| crystal | space group | theory | result |
|---|---|---|---|
| SnHfO4 | Cmmm | PBE | bulk modulus B 191 GPa |
| Ag3Cu3Sn2 | R3m | revPBE | mean density of states in a window of roughly ±0.2 eV centred on EF 0.226 states/eV per atom |